Relaxed structures from a DFT study of the reaction O-H* + SiH(NMe2)3 → O-SiH(NMe2)2* + HNMe2 (first ligand exchange) on hydroxylated α-Al2O3(0001), with 5.1 terminal OH and 5.1 bridging OH per nm²

They can include metastable forms and reference structures, such as a clean host or a free molecule. Learned potentials proposed many of the starting structures, and made any amorphous part.

A slab (Al56C6H47N3O98Si), relaxed in r2SCAN+rVV10 with the first 56 atoms held:
211
Lattice="12.5758 0 0 -6.2879 10.891 0 0 0 30" pbc="T T F"
H 12.078 0.426 6
H 7.579 1.984 6.002
H 3.086 3.545 6.004
H -1.402 5.098 6.001
H 6.686 6.653 6.001
H 2.189 8.203 6
H -2.3 9.76 6
O 7.993 1.371 6.608
O 3.509 2.935 6.607
O -0.982 4.489 6.608
O 7.103 6.043 6.608
O 2.608 7.594 6.608
O -1.886 9.149 6.608
O 6.199 10.703 6.608
H 1.772 1.181 8.071
H 9.855 2.739 8.071
H 5.36 4.297 8.069
H 0.868 5.855 8.068
H -3.622 7.409 8.069
H 4.464 8.963 8.069
H -0.028 10.52 8.068
Al 7.934 1.521 8.303
Al 3.443 3.078 8.303
Al -1.048 4.633 8.303
Al 7.036 6.189 8.303
Al 2.545 7.744 8.303
Al -1.947 9.3 8.302
Al 6.138 10.855 8.303
O 1.209 1.086 8.858
O 9.293 2.642 8.858
O 4.803 4.198 8.859
O 0.311 5.755 8.858
O -4.18 7.31 8.858
O 3.904 8.866 8.857
O -0.588 10.422 8.857
O 10.981 0.625 9.012
O 3.784 1.529 9.037
O 6.489 2.181 9.012
O -0.707 3.085 9.038
O 1.997 3.737 9.011
O 7.378 4.64 9.038
O -2.493 5.293 9.012
O 2.887 6.196 9.038
O 5.591 6.848 9.012
O -1.605 7.752 9.038
O 1.1 8.405 9.012
O 6.479 9.307 9.038
O -3.392 9.96 9.012
O 1.988 10.864 9.038
Al 5.336 1.127 9.858
Al 0.844 2.683 9.858
Al 8.929 4.239 9.858
Al 4.438 5.794 9.858
Al -0.054 7.351 9.858
Al -4.545 8.906 9.858
Al 3.539 10.462 9.858
Al 2.732 0.52 10.203
Al 10.817 2.076 10.203
Al 6.325 3.632 10.203
Al 1.835 5.188 10.202
Al -2.658 6.744 10.202
Al 5.427 8.3 10.202
Al 0.935 9.857 10.202
O 4.305 0.08 11.098
O 6.746 0.55 11.131
O 9.606 0.964 11.142
O -0.185 1.634 11.096
O 2.256 2.104 11.13
O 5.117 2.52 11.143
O 7.897 3.192 11.1
O 10.338 3.658 11.127
O 0.626 4.076 11.138
O 3.407 4.746 11.1
O 5.847 5.215 11.13
O 8.708 5.631 11.141
O -1.084 6.303 11.097
O 1.356 6.773 11.128
O 4.218 7.188 11.139
O 7 7.858 11.098
O -3.135 8.326 11.127
O -0.275 8.744 11.14
O 2.506 9.417 11.097
O 4.948 9.884 11.126
O -4.765 10.299 11.138
Al 12.561 0.003 11.951
Al 8.068 1.562 11.959
Al 3.58 3.115 11.959
Al -0.914 4.67 11.95
Al 7.171 6.228 11.957
Al 2.679 7.786 11.951
Al -1.813 9.339 11.952
Al 5.407 1.031 12.464
Al 0.919 2.585 12.461
Al 8.998 4.144 12.464
Al 4.507 5.698 12.462
Al 0.015 7.255 12.461
Al -4.475 8.808 12.46
Al 3.605 10.37 12.459
O 8.356 0.074 13.284
O 11.219 0.49 13.285
O 1.089 0.956 13.32
O 3.871 1.628 13.281
O 6.728 2.045 13.296
O 9.168 2.51 13.319
O -0.618 3.183 13.267
O 2.241 3.6 13.291
O 4.681 4.068 13.329
O 7.458 4.74 13.28
O -2.253 5.157 13.283
O 0.192 5.623 13.317
O 2.967 6.294 13.273
O 5.832 6.711 13.286
O 8.273 7.179 13.324
O -1.522 7.846 13.278
O 1.337 8.269 13.289
O 3.777 8.739 13.31
O 6.56 9.407 13.268
O -3.153 9.818 13.281
O -0.707 10.29 13.32
Al 2.662 0.509 14.227
Al 10.743 2.072 14.212
Al 6.252 3.63 14.225
Al 1.762 5.184 14.214
Al -2.732 6.732 14.227
Al 5.35 8.297 14.206
Al 0.861 9.854 14.226
Al -0.837 4.575 14.544
Al 2.744 7.693 14.546
Al -1.743 9.238 14.547
Al -6.236 10.802 14.547
Al 8.136 1.472 14.564
Al 3.653 3.02 14.563
Al 7.238 6.133 14.56
O 6.984 0.424 15.426
O 9.688 1.06 15.39
O 2.494 1.97 15.408
O 5.207 2.611 15.4
O -1.991 3.521 15.377
O 0.712 4.173 15.384
O 6.077 5.089 15.417
O 8.786 5.721 15.385
O 1.597 6.638 15.407
O 4.297 7.294 15.357
O -2.895 8.19 15.409
O -0.194 8.838 15.384
O 5.189 9.747 15.394
O -4.694 10.392 15.377
O -2.132 10.83 15.517
O -0.317 1.505 15.558
O 7.782 3.078 15.571
O 3.289 4.617 15.577
O -1.212 6.161 15.556
O 6.873 7.731 15.568
O 2.377 9.289 15.556
Al 5.51 1.039 16.12
Al 1.044 2.62 16.113
Al 9.163 4.177 16.126
Al 4.631 5.763 16.123
Al 0.143 7.286 16.114
Al -4.341 8.85 16.115
Al 3.747 10.398 16.109
H 11.687 1.427 16.34
H 7.185 3.018 16.338
H 2.702 4.528 16.346
H 1.825 9.188 16.349
H -1.731 6.028 16.368
H 6.307 7.632 16.351
H -2.617 10.719 16.354
O 5.165 0.843 17.771
O 0.998 2.731 17.815
O 9.414 4.199 17.799
O 4.561 6.041 17.799
O 0.044 7.367 17.815
O -4.407 8.953 17.82
O 3.724 10.465 17.815
H 6.466 3.615 17.974
H 4.187 9.81 18.338
H 1.35 2.034 18.369
H 0.448 6.713 18.383
H -3.749 8.533 18.371
H 5.655 1.192 18.529
H 8.334 1.788 18.473
H 3.936 2.912 18.466
H 8.804 4.387 18.524
H 4.752 5.414 18.512
H 6.93 6.261 18.786
H 7.738 0.254 19.121
H 2.893 4.134 19.222
C 7.975 1.291 19.377
C 3.698 3.415 19.405
H 8.57 6.485 19.419
Si 6.452 3.588 19.468
C 7.566 6.116 19.661
N 6.801 1.973 19.916
N 4.877 4.087 19.937
N 7.63 4.707 20.025
H 8.811 1.283 20.087
H 3.316 2.653 20.099
H 7.164 6.735 20.474
H 5.999 0.322 20.938
H 9.535 4.747 20.915
H 3.885 5.622 20.976
C 6.282 1.363 21.128
C 8.51 4.439 21.15
C 4.614 4.824 21.161
H 8.52 3.373 21.374
H 5.396 1.9 21.471
H 5.532 5.278 21.534
H 7.023 1.366 21.94
H 4.207 4.175 21.948
H 8.192 4.98 22.052

A slab (Al56C6H47N3O98Si), relaxed in r2SCAN+rVV10 with the first 56 atoms held:
211
Lattice="12.5758 0 0 -6.2879 10.891 0 0 0 30" pbc="T T F"
H 12.078 0.426 6
H 7.579 1.984 6.002
H 3.086 3.545 6.004
H -1.402 5.098 6.001
H 6.686 6.653 6.001
H 2.189 8.203 6
H -2.3 9.76 6
O 7.993 1.371 6.608
O 3.509 2.935 6.607
O -0.982 4.489 6.608
O 7.103 6.043 6.608
O 2.608 7.594 6.608
O -1.886 9.149 6.608
O 6.199 10.703 6.608
H 1.772 1.181 8.071
H 9.855 2.739 8.071
H 5.36 4.297 8.069
H 0.868 5.855 8.068
H -3.622 7.409 8.069
H 4.464 8.963 8.069
H -0.028 10.52 8.068
Al 7.934 1.521 8.303
Al 3.443 3.078 8.303
Al -1.048 4.633 8.303
Al 7.036 6.189 8.303
Al 2.545 7.744 8.303
Al -1.947 9.3 8.302
Al 6.138 10.855 8.303
O 1.209 1.086 8.858
O 9.293 2.642 8.858
O 4.803 4.198 8.859
O 0.311 5.755 8.858
O -4.18 7.31 8.858
O 3.904 8.866 8.857
O -0.588 10.422 8.857
O 10.981 0.625 9.012
O 3.784 1.529 9.037
O 6.489 2.181 9.012
O -0.707 3.085 9.038
O 1.997 3.737 9.011
O 7.378 4.64 9.038
O -2.493 5.293 9.012
O 2.887 6.196 9.038
O 5.591 6.848 9.012
O -1.605 7.752 9.038
O 1.1 8.405 9.012
O 6.479 9.307 9.038
O -3.392 9.96 9.012
O 1.988 10.864 9.038
Al 5.336 1.127 9.858
Al 0.844 2.683 9.858
Al 8.929 4.239 9.858
Al 4.438 5.794 9.858
Al -0.054 7.351 9.858
Al -4.545 8.906 9.858
Al 3.539 10.462 9.858
Al 2.733 0.52 10.202
Al 10.816 2.076 10.201
Al 6.325 3.633 10.203
Al 1.834 5.189 10.202
Al -2.657 6.744 10.204
Al 5.427 8.299 10.203
Al 0.936 9.855 10.204
O 4.305 0.079 11.098
O 6.746 0.549 11.13
O 9.607 0.964 11.139
O -0.187 1.634 11.093
O 2.255 2.103 11.125
O 5.116 2.52 11.141
O 7.896 3.193 11.099
O 10.337 3.661 11.126
O 0.625 4.077 11.136
O 3.407 4.748 11.098
O 5.849 5.216 11.13
O 8.708 5.631 11.143
O -1.085 6.304 11.099
O 1.357 6.772 11.13
O 4.218 7.188 11.142
O 7 7.858 11.099
O -3.135 8.326 11.129
O -0.273 8.743 11.143
O 2.508 9.413 11.1
O 4.948 9.882 11.126
O -4.765 10.298 11.139
Al 12.561 0.004 11.95
Al 8.07 1.563 11.953
Al 3.577 3.117 11.952
Al -0.913 4.671 11.951
Al 7.17 6.229 11.958
Al 2.68 7.781 11.959
Al -1.812 9.34 11.956
Al 5.406 1.031 12.463
Al 0.916 2.586 12.456
Al 8.997 4.147 12.462
Al 4.509 5.698 12.463
Al 0.017 7.254 12.465
Al -4.475 8.809 12.463
Al 3.607 10.364 12.461
O 8.356 0.071 13.274
O 11.22 0.485 13.281
O 1.086 0.957 13.311
O 3.868 1.625 13.277
O 6.727 2.047 13.295
O 9.167 2.514 13.313
O -0.623 3.184 13.262
O 2.237 3.595 13.28
O 4.683 4.066 13.32
O 7.459 4.739 13.287
O -2.254 5.16 13.289
O 0.193 5.623 13.32
O 2.974 6.296 13.28
O 5.831 6.71 13.291
O 8.274 7.178 13.323
O -1.521 7.849 13.284
O 1.341 8.268 13.293
O 3.783 8.735 13.327
O 6.559 9.405 13.272
O -3.15 9.82 13.285
O -0.71 10.291 13.321
Al 2.656 0.514 14.215
Al 10.744 2.07 14.205
Al 6.246 3.632 14.228
Al 1.766 5.176 14.227
Al -2.733 6.741 14.229
Al 5.357 8.295 14.222
Al 0.861 9.851 14.218
Al 8.134 1.47 14.549
Al -0.839 4.577 14.543
Al -6.235 10.801 14.547
Al 3.646 3.016 14.55
Al 7.238 6.134 14.561
Al 2.757 7.688 14.562
Al -1.746 9.244 14.557
O 6.988 0.414 15.406
O 9.685 1.065 15.362
O 2.491 1.97 15.408
O 5.197 2.615 15.39
O -1.992 3.518 15.378
O 0.699 4.167 15.379
O 6.08 5.092 15.425
O 8.788 5.726 15.391
O 1.598 6.637 15.404
O 4.312 7.282 15.396
O -2.9 8.197 15.419
O -0.193 8.841 15.387
O 5.188 9.752 15.411
O -4.684 10.399 15.359
O -0.318 1.502 15.542
O 3.259 4.608 15.517
O 7.776 3.067 15.582
O -1.209 6.169 15.57
O 6.885 7.739 15.551
O 2.39 9.284 15.576
O -2.115 10.84 15.554
Al 5.536 1.06 16.115
Al 1.039 2.619 16.113
Al 9.154 4.175 16.103
Al 4.607 5.714 16.125
Al 0.154 7.291 16.116
Al -4.344 8.87 16.131
Al 3.743 10.421 16.111
H 11.718 1.396 16.344
H 6.323 7.629 16.333
H 7.206 2.967 16.363
H 2.774 4.501 16.354
H -1.755 6.045 16.364
H 1.824 9.182 16.36
H -2.659 10.739 16.354
O 5.453 1.12 17.815
O 0.898 2.699 17.81
O 9.29 4.288 17.803
O 4.227 5.546 17.77
O 0.139 7.421 17.82
O -4.451 9.126 17.802
O 3.678 10.648 17.8
H 7.204 6.2 18.039
H 9.836 3.654 18.27
H 5.906 0.49 18.375
H 1.376 2.115 18.398
H 0.61 6.79 18.364
H 4.129 10.1 18.439
H 4.703 5.897 18.54
H 5.815 8.401 18.516
H -4.323 8.497 18.53
H 5.888 3.881 18.832
H -2.725 6.36 18.777
H 7.331 2.875 19.054
H 4.152 8.086 19.077
H -2.247 7.967 19.362
C 5.205 8.133 19.384
Si 7.184 6.212 19.532
C 6.619 3.535 19.567
C -2.75 7.034 19.634
N 5.627 6.858 19.934
N -4.133 7.281 20.03
H 5.316 8.95 20.114
N 7.301 4.651 20.197
H 6.075 2.931 20.304
H -2.173 6.564 20.442
H 9.116 3.645 20.61
H 3.817 6.4 20.9
H -3.799 9.104 21.023
C 8.342 4.246 21.111
C 4.886 6.487 21.128
C -4.248 8.122 21.209
H 5.243 5.525 21.496
H 7.279 8.271 21.467
H 8.824 5.117 21.556
H 7.93 3.636 21.925
H 4.997 7.232 21.928
H -3.74 7.682 22.079

A slab (Al56C6H47N3O98Si), relaxed in r2SCAN+rVV10 with the first 56 atoms held:
211
Lattice="12.5758 0 0 -6.2879 10.891 0 0 0 30" pbc="T T F"
H 12.078 0.426 6
H 7.579 1.984 6.002
H 3.086 3.545 6.004
H -1.402 5.098 6.001
H 6.686 6.653 6.001
H 2.189 8.203 6
H -2.3 9.76 6
O 7.993 1.371 6.608
O 3.509 2.935 6.607
O -0.982 4.489 6.608
O 7.103 6.043 6.608
O 2.608 7.594 6.608
O -1.886 9.149 6.608
O 6.199 10.703 6.608
H 1.772 1.181 8.071
H 9.855 2.739 8.071
H 5.36 4.297 8.069
H 0.868 5.855 8.068
H -3.622 7.409 8.069
H 4.464 8.963 8.069
H -0.028 10.52 8.068
Al 7.934 1.521 8.303
Al 3.443 3.078 8.303
Al -1.048 4.633 8.303
Al 7.036 6.189 8.303
Al 2.545 7.744 8.303
Al -1.947 9.3 8.302
Al 6.138 10.855 8.303
O 1.209 1.086 8.858
O 9.293 2.642 8.858
O 4.803 4.198 8.859
O 0.311 5.755 8.858
O -4.18 7.31 8.858
O 3.904 8.866 8.857
O -0.588 10.422 8.857
O 10.981 0.625 9.012
O 3.784 1.529 9.037
O 6.489 2.181 9.012
O -0.707 3.085 9.038
O 1.997 3.737 9.011
O 7.378 4.64 9.038
O -2.493 5.293 9.012
O 2.887 6.196 9.038
O 5.591 6.848 9.012
O -1.605 7.752 9.038
O 1.1 8.405 9.012
O 6.479 9.307 9.038
O -3.392 9.96 9.012
O 1.988 10.864 9.038
Al 5.336 1.127 9.858
Al 0.844 2.683 9.858
Al 8.929 4.239 9.858
Al 4.438 5.794 9.858
Al -0.054 7.351 9.858
Al -4.545 8.906 9.858
Al 3.539 10.462 9.858
Al 2.732 0.521 10.202
Al 10.816 2.077 10.204
Al 6.326 3.632 10.203
Al 1.834 5.188 10.204
Al -2.656 6.744 10.204
Al 5.427 8.299 10.202
Al 0.936 9.856 10.203
O 4.304 0.08 11.094
O 6.747 0.549 11.126
O 9.607 0.964 11.14
O -0.188 1.638 11.098
O 2.253 2.106 11.128
O 5.116 2.521 11.138
O 7.9 3.191 11.098
O 10.341 3.661 11.133
O 0.624 4.075 11.144
O 3.406 4.746 11.099
O 5.848 5.215 11.128
O 8.711 5.632 11.142
O -1.084 6.302 11.101
O 1.356 6.77 11.129
O 4.217 7.187 11.14
O 7 7.857 11.098
O -3.136 8.328 11.127
O -0.274 8.743 11.139
O 2.508 9.414 11.097
O 4.949 9.883 11.126
O -4.766 10.3 11.138
Al 12.559 0.006 11.949
Al 8.07 1.561 11.954
Al 3.578 3.116 11.954
Al -0.913 4.672 11.964
Al 7.171 6.226 11.954
Al 2.679 7.783 11.955
Al -1.811 9.341 11.95
Al 5.407 1.033 12.458
Al 0.912 2.59 12.462
Al 9.002 4.142 12.465
Al 4.507 5.698 12.463
Al 0.015 7.253 12.465
Al -4.476 8.808 12.458
Al 3.609 10.365 12.461
O 8.359 0.07 13.277
O 11.219 0.487 13.284
O 1.087 0.957 13.313
O 3.867 1.63 13.269
O 6.73 2.043 13.284
O 9.175 2.511 13.324
O -0.623 3.185 13.291
O 2.236 3.603 13.293
O 4.682 4.067 13.321
O 7.464 4.739 13.276
O -2.251 5.156 13.298
O 0.188 5.621 13.33
O 2.969 6.293 13.278
O 5.832 6.71 13.286
O 8.274 7.18 13.321
O -1.529 7.848 13.273
O 1.342 8.267 13.282
O 3.781 8.734 13.318
O 6.561 9.404 13.271
O -3.154 9.822 13.284
O -0.712 10.294 13.309
Al 2.66 0.515 14.208
Al 10.742 2.072 14.232
Al 6.256 3.623 14.224
Al 1.76 5.185 14.226
Al -2.731 6.741 14.22
Al 5.351 8.291 14.216
Al 0.859 9.851 14.214
Al -1.745 9.245 14.547
Al 6.338 10.797 14.539
Al 8.139 1.464 14.554
Al 3.651 3.025 14.55
Al -0.842 4.58 14.574
Al 7.246 6.13 14.553
Al 2.745 7.688 14.554
O -0.193 8.842 15.347
O 6.983 0.415 15.407
O 9.685 1.056 15.389
O 2.502 1.966 15.395
O 5.194 2.614 15.381
O -2.001 3.535 15.432
O 0.713 4.162 15.405
O 6.09 5.079 15.4
O 8.8 5.729 15.384
O 1.59 6.637 15.406
O 4.297 7.283 15.379
O -2.9 8.199 15.415
O 5.19 9.746 15.399
O -4.687 10.402 15.372
O -0.327 1.502 15.534
O 7.762 3.059 15.541
O -2.112 10.84 15.547
O 3.287 4.621 15.573
O -1.191 6.184 15.583
O 6.871 7.723 15.557
O 2.379 9.277 15.568
Al 5.534 1.066 16.113
Al 1.048 2.594 16.1
Al 9.112 4.174 16.135
Al 4.653 5.741 16.118
Al 0.161 7.323 16.136
Al -4.357 8.855 16.109
Al 3.742 10.395 16.115
H 11.724 1.382 16.344
H 6.316 7.623 16.349
H -2.663 10.741 16.34
H 7.246 2.951 16.357
H 2.713 4.531 16.352
H -1.77 6.071 16.354
H 1.843 9.164 16.372
O 5.419 1.167 17.812
O 0.981 2.515 17.805
O 8.829 4.21 17.805
O 4.665 5.902 17.816
O 0.245 7.657 17.79
O -4.489 9.026 17.8
O 3.7 10.498 17.816
H -0.694 4.742 18.06
H 1.491 1.847 18.265
H 5.872 0.562 18.398
H 5.143 5.289 18.374
H -4.185 8.385 18.439
H 4.098 9.831 18.376
H 9.434 4.024 18.54
H -2.691 6.404 18.521
H -0.056 7.161 18.567
H -1.206 2.152 18.77
H 1.761 5.802 18.913
H 2.588 4.247 19.1
H -2.166 8.012 19.082
H 9.713 1.883 19.339
C -2.353 6.976 19.391
C 10.701 2.257 19.625
Si -0.711 4.764 19.553
C 2.012 5.017 19.631
N -1.939 3.656 20.037
N -1.148 6.391 19.953
H -3.182 6.971 20.116
N 0.819 4.454 20.233
H 11.087 1.613 20.428
H 2.669 5.466 20.387
H 1.601 2.521 20.597
H -0.462 8.126 20.922
H 8.791 3.541 21.035
C 1.092 3.346 21.118
C 9.821 3.866 21.221
C -0.695 7.079 21.151
H 0.166 2.957 21.544
H -2.773 4.924 21.485
H 0.204 6.597 21.533
H 1.739 3.66 21.946
H -1.459 7.072 21.941
H 10.198 3.302 22.086

A slab (Al56C6H47N3O98Si), relaxed in r2SCAN+rVV10 with the first 56 atoms held:
211
Lattice="12.5758 0 0 -6.2879 10.891 0 0 0 30" pbc="T T F"
H 12.078 0.426 6.001
H 7.579 1.984 6.002
H 3.086 3.545 6.004
H -1.402 5.098 6.001
H 6.686 6.653 6.001
H 2.189 8.203 6
H -2.3 9.76 6
O 7.993 1.37 6.608
O 3.509 2.935 6.608
O -0.982 4.489 6.608
O 7.103 6.042 6.608
O 2.608 7.594 6.608
O -1.886 9.149 6.608
O 6.199 10.703 6.608
H 1.772 1.181 8.071
H 9.855 2.739 8.071
H 5.36 4.297 8.069
H 0.868 5.855 8.068
H -3.622 7.409 8.068
H 4.464 8.963 8.068
H -0.028 10.52 8.068
Al 7.934 1.521 8.303
Al 3.443 3.078 8.302
Al -1.048 4.634 8.303
Al 7.036 6.189 8.303
Al 2.545 7.744 8.302
Al -1.947 9.3 8.302
Al 6.138 10.856 8.303
O 1.209 1.086 8.858
O 9.294 2.642 8.858
O 4.803 4.198 8.859
O 0.311 5.755 8.858
O -4.18 7.31 8.858
O 3.904 8.866 8.857
O -0.588 10.422 8.856
O 10.981 0.625 9.012
O 3.784 1.529 9.038
O 6.489 2.181 9.012
O -0.707 3.085 9.038
O 1.997 3.737 9.012
O 7.378 4.64 9.038
O -2.493 5.293 9.012
O 2.887 6.196 9.038
O 5.591 6.848 9.012
O -1.605 7.752 9.038
O 1.1 8.405 9.012
O 6.479 9.307 9.038
O -3.392 9.96 9.012
O 1.988 10.864 9.038
Al 5.336 1.127 9.858
Al 0.844 2.683 9.858
Al 8.929 4.239 9.858
Al 4.438 5.794 9.858
Al -0.054 7.351 9.858
Al -4.545 8.906 9.858
Al 3.54 10.462 9.858
Al 2.732 0.52 10.204
Al 10.817 2.076 10.203
Al 6.326 3.632 10.202
Al 1.834 5.189 10.201
Al -2.658 6.745 10.202
Al 5.427 8.299 10.202
Al 0.936 9.856 10.202
O 4.304 0.08 11.101
O 6.744 0.546 11.128
O 9.609 0.964 11.139
O -0.186 1.634 11.1
O 2.254 2.104 11.129
O 5.115 2.519 11.14
O 7.899 3.19 11.096
O 10.339 3.66 11.127
O 0.624 4.076 11.139
O 3.405 4.747 11.096
O 5.848 5.215 11.125
O 8.709 5.632 11.138
O -1.087 6.305 11.098
O 1.355 6.773 11.126
O 4.218 7.188 11.137
O 7 7.86 11.098
O -3.134 8.33 11.132
O -0.275 8.744 11.142
O 2.509 9.414 11.097
O 4.951 9.882 11.129
O -4.765 10.299 11.144
Al 12.56 0.002 11.959
Al 8.069 1.559 11.952
Al 3.578 3.118 11.953
Al -0.914 4.674 11.951
Al 7.17 6.228 11.951
Al 2.68 7.783 11.951
Al -1.812 9.341 11.961
Al 5.404 1.033 12.464
Al 0.914 2.585 12.462
Al 9 4.141 12.461
Al 4.508 5.699 12.458
Al 0.013 7.258 12.46
Al -4.474 8.81 12.465
Al 3.612 10.364 12.462
O 8.361 0.07 13.272
O 11.222 0.486 13.289
O 1.089 0.956 13.329
O 3.861 1.627 13.278
O 6.732 2.044 13.281
O 9.174 2.51 13.318
O -0.625 3.183 13.273
O 2.237 3.6 13.287
O 4.678 4.07 13.315
O 7.462 4.735 13.273
O -2.254 5.157 13.286
O 0.185 5.627 13.313
O 2.967 6.296 13.268
O 5.83 6.708 13.28
O 8.278 7.177 13.317
O -1.522 7.855 13.285
O 1.337 8.269 13.288
O 3.785 8.734 13.321
O 6.567 9.407 13.284
O -3.153 9.827 13.299
O -0.713 10.291 13.325
Al 2.658 0.52 14.225
Al 10.745 2.069 14.218
Al 6.251 3.625 14.217
Al 1.758 5.185 14.205
Al -2.731 6.741 14.224
Al 5.358 8.287 14.231
Al 0.861 9.852 14.217
Al 8.141 1.465 14.549
Al -0.848 4.578 14.547
Al 7.243 6.126 14.545
Al 2.748 7.69 14.547
Al 3.645 3.026 14.553
Al -1.745 9.253 14.568
Al -6.229 10.797 14.563
O 6.986 0.411 15.391
O 9.69 1.06 15.384
O 2.49 1.981 15.424
O 5.196 2.618 15.36
O -1.996 3.525 15.403
O 0.707 4.179 15.367
O 6.09 5.08 15.403
O 8.791 5.723 15.381
O 1.596 6.634 15.396
O 4.288 7.281 15.38
O -2.897 8.202 15.42
O -0.193 8.839 15.397
O 5.189 9.75 15.413
O -4.674 10.394 15.407
O 6.857 7.717 15.516
O -0.315 1.506 15.553
O 7.77 3.053 15.559
O 3.285 4.624 15.561
O -1.219 6.174 15.555
O 2.379 9.284 15.555
O -2.094 10.855 15.587
Al 5.56 1.088 16.122
Al 1.031 2.636 16.122
Al 9.13 4.174 16.116
Al 4.649 5.74 16.114
Al 0.15 7.28 16.107
Al -4.365 8.82 16.124
Al 3.738 10.402 16.114
H 11.706 1.417 16.347
H 2.71 4.533 16.337
H -1.775 6.078 16.346
H 1.813 9.196 16.34
H -2.704 10.81 16.345
H 7.246 2.933 16.37
H 6.386 7.602 16.36
O 5.672 1.377 17.785
O 0.817 2.759 17.802
O 9.053 4.253 17.815
O 4.599 5.844 17.819
O 0.118 7.338 17.814
O -4.638 8.56 17.775
O 3.667 10.515 17.817
H 2.863 0.427 18.004
H 0.537 6.655 18.337
H 9.482 3.61 18.378
H 5.213 5.347 18.361
H 4.022 9.825 18.376
H 1.38 2.429 18.516
H 4 2.868 18.542
H -4.524 9.14 18.539
H -1.891 9.226 18.489
H 5.421 0.844 18.55
H 0.216 0.339 18.761
H -0.299 9.514 19.191
H 2.904 4.068 19.268
C -1.368 9.475 19.416
Si 2.912 0.464 19.496
C 3.503 3.173 19.465
H 6.01 9.693 19.484
C -6.037 10.633 19.675
N -1.838 10.749 19.95
N 2.659 2.095 19.969
H -1.536 8.643 20.112
N -4.658 10.354 20.053
H 4.286 3.443 20.188
H 12.285 0.29 20.456
H 6.205 0.376 20.984
H 1.263 3.29 20.992
H 7.56 8.526 21.026
C 5.13 0.269 21.166
C 1.946 2.454 21.183
C -4.544 9.495 21.22
H 4.745 1.231 21.505
H 1.359 1.61 21.544
H -3.495 9.32 21.457
H 2.635 2.761 21.982
H -1.288 10.431 21.978
H -5.029 9.937 22.102
